Calculated properties

r2SCAN+rVV10 with PBEsol's Born charges and ε∞ gives the 8-formula-unit perovskite SrZrO3 cell containing 1 Mg and 2 Ta in place of Zr atoms (lowest-energy configuration found, zero stress, SG P-1, pseudocubic a ≤ b ≤ c, single-domain, 0 K, strain held fixed) (remark: not checked against measurements) a permittivity between fields of ±1 MV/cm (along b) of 39.0, a polarization induced by 1 MV/cm (along b) of 3.36 μC/cm² and an energy density stored at 1 MV/cm (along b) of 1.67 J/cm³.
LDA predicts that a (110) superlattice of perovskite CaTiO3 and CaHfO3 (1 and 1 cation planes in turn, stress-free, space group P21/c, pseudocubic axes a ≤ b, single domain at 0 K and fixed strain) (remark: the same calculation in r2SCAN+rVV10 missed its lab check; r2SCAN+rVV10 overestimates undoped CaTiO3's permittivity) has a permittivity between fields of ±1 MV/cm (normal to the layers) of 32.7, a polarization induced by 1 MV/cm (normal to the layers) of 2.81 μC/cm² and an energy density stored at 1 MV/cm (normal to the layers) of 1.40 J/cm³.
LDA predicts that a (111) superlattice of perovskite BaTiO3 and BaSnO3 (1 and 1 cation planes in turn, stress-free, space group Fm-3m, pseudocubic axes a ≤ b ≤ c, single domain at 0 K and fixed strain) (remark: the same calculation in r2SCAN+rVV10 missed its lab check) has a permittivity between fields of ±1 MV/cm (normal to the layers) of 29.0, a polarization induced by 1 MV/cm (normal to the layers) of 2.48 μC/cm² and an energy density stored at 1 MV/cm (normal to the layers) of 1.23 J/cm³.
LDA gives perovskite BaTiO3 with 4 La for Ba and 4 Al for Ti in 8 formula units (one quasi-random cell, stress-free, space group Cc, pseudocubic axes a ≤ b ≤ c, single domain at 0 K and fixed strain) (remark: the same calculation in r2SCAN+rVV10 missed its lab check) a permittivity between fields of ±1 MV/cm (along c) of 76.9, a polarization induced by 1 MV/cm (along c, in the stiffer sense) of 6.68 μC/cm², an energy density stored at 1 MV/cm (along c, in the stiffer sense) of 3.24 J/cm³, a polarization induced by 1 MV/cm (along c, in the softer sense) of 6.75 μC/cm² and an energy density stored at 1 MV/cm (along c, in the softer sense) of 3.25 J/cm³.
PBEsol predicts that a perovskite (SrZrO3)_8 cell with 1 H inserted interstitially and In occupying 1 of the Zr positions (lowest-energy configuration found, zero stress, space group P1, pseudocubic axes a ≤ b ≤ c, single-domain response at 0 K and constant strain) (remark: not checked against measurements; the cell is polar, so this may be a frozen ferroelectric's response) has a permittivity between fields of ±1 MV/cm (along c) of 39.9, a polarization induced by 1 MV/cm (along c, in the stiffer sense) of 3.44 μC/cm², an energy density stored at 1 MV/cm (along c, in the stiffer sense) of 1.72 J/cm³, a polarization induced by 1 MV/cm (along c, in the softer sense) of 3.45 μC/cm² and an energy density stored at 1 MV/cm (along c, in the softer sense) of 1.72 J/cm³.
LDA gives perovskite CaTiO3 with 1 Ga for Ti and 1 Ta for Ti in 8 formula units (lowest arrangement found, stress-free, space group P1, pseudocubic axes a ≤ b ≤ c, single domain at 0 K and fixed strain) (remark: the same calculation in r2SCAN+rVV10 missed its lab check; the cell is polar, so this may be a frozen ferroelectric's response; r2SCAN+rVV10 overestimates undoped CaTiO3's permittivity) a permittivity between fields of ±1 MV/cm (along b) of 121, a polarization induced by 1 MV/cm (along b, in the stiffer sense) of 10.31 μC/cm², an energy density stored at 1 MV/cm (along b, in the stiffer sense) of 4.33 J/cm³, a polarization induced by 1 MV/cm (along b, in the softer sense) of 10.90 μC/cm² and an energy density stored at 1 MV/cm (along b, in the softer sense) of 4.34 J/cm³.
PBEsol predicts that rock-salt MgO with 1 Ga in place of Mg and 1 Li in place of Mg in a 16 f.u. cell (lowest-energy configuration found, zero stress, SG I4/mmm, pseudocubic a ≤ b ≤ c, single-domain, 0 K, strain held fixed) (remark: not checked against measurements; r2SCAN+rVV10 misses the rise in permittivity seen in real (Be,Mg)O films) has a permittivity between fields of ±1 MV/cm (along b) of 11.2, a polarization induced by 1 MV/cm (along b) of 0.90 μC/cm² and an energy density stored at 1 MV/cm (along b) of 0.45 J/cm³.
LDA predicts that anatase TiO2 with 4 Sb for Ti and 1 Ti vacancy in 16 formula units (lowest arrangement found, stress-free, space group P1, the ideal anatase cell's axes a ≤ b, single domain at 0 K and fixed strain) (remark: the same calculation in r2SCAN+rVV10 missed its lab check) has a permittivity between fields of ±1 MV/cm (along b) of 33.4, a polarization induced by 1 MV/cm (along b, in the stiffer sense) of 2.86 μC/cm², an energy density stored at 1 MV/cm (along b, in the stiffer sense) of 1.43 J/cm³, a polarization induced by 1 MV/cm (along b, in the softer sense) of 2.88 μC/cm² and an energy density stored at 1 MV/cm (along b, in the softer sense) of 1.43 J/cm³.
r2SCAN+rVV10 with PBEsol's Born charges and ε∞ predicts that perovskite GdScO3 ((111) film at -2% biaxial strain, space group P21/c, pseudocubic axes a ≤ b ≤ c, single domain at 0 K and fixed strain) (remark: not checked against measurements) has a permittivity between fields of ±1 MV/cm (normal to the film) of 24.5, a polarization induced by 1 MV/cm (normal to the film) of 2.08 μC/cm² and an energy density stored at 1 MV/cm (normal to the film) of 1.03 J/cm³.
PBEsol gives a rutile cell of 16 TiO2 formula units in which 1 Dy and 1 Ta occupy Ti sites (Cm symmetry, lowest in energy of the configurations tested, zero-stress cell, axes as in ideal rutile (a ≤ b), single domain at constant strain and 0 K) (remark: the same calculation in r2SCAN+rVV10 missed its lab check; the rutile cell can't hold a distortion that may lower it; functionals disagree on how polar it is; undoped rutile TiO2 comes out much too soft) a permittivity between fields of ±1 MV/cm (along b) of 282, a polarization induced by 1 MV/cm (along b, in the stiffer sense) of 23.00 μC/cm², an energy density stored at 1 MV/cm (along b, in the stiffer sense) of 10.71 J/cm³, a polarization induced by 1 MV/cm (along b, in the softer sense) of 26.69 μC/cm² and an energy density stored at 1 MV/cm (along b, in the softer sense) of 12.55 J/cm³.
LDA gives the perovskite polymorph of NaTaO3 (single-domain Pnma film, (110) epitaxy, isotropic in-plane strain -2%, pseudocubic b ≥ a, lattice vectors held fixed, 0 K) (remark: the same calculation in r2SCAN+rVV10 missed its lab check; the soft mode is very sensitive to the pseudopotentials) a permittivity between fields of ±1 MV/cm (normal to the film) of 124, a polarization induced by 1 MV/cm (normal to the film) of 10.90 μC/cm² and an energy density stored at 1 MV/cm (normal to the film) of 5.19 J/cm³.
LDA predicts that anatase TiO2 with 1 La for Ti and 1 Cl for O in 16 formula units (lowest arrangement found, stress-free, space group P1, the ideal anatase cell's axes a ≤ b, single domain at 0 K and fixed strain) (remark: the same calculation in r2SCAN+rVV10 missed its lab check; the cell is polar, so this may be a frozen ferroelectric's response) has a permittivity between fields of ±1 MV/cm (along b) of 39.4, a polarization induced by 1 MV/cm (along b) of 3.40 μC/cm² and an energy density stored at 1 MV/cm (along b) of 1.70 J/cm³.